Calculated properties

orthorhombic NbV₃C₄ (Pmm2, No. 25) was studied in DFT-HSE06, where its formation energy from the elements equals 0.00 eV per atom.
ScRuCoIn (F-43m) was studied in PET-OMat-S (machine-learned potential), where its formation energy from the elements equals -0.22 eV per atom.
monoclinic Rb₂H₂Te (C2/c, No. 15) was studied in optB86b-vdW (remark: doubtful: it includes the strain energy of another functional's geometry), where its formation energy from the elements equals -0.65 eV per atom.
cubic SrCu₂ (Fd3̄m, No. 227) was studied in DFT-PBEsol, where its formation energy from the elements equals 0.09 eV per atom.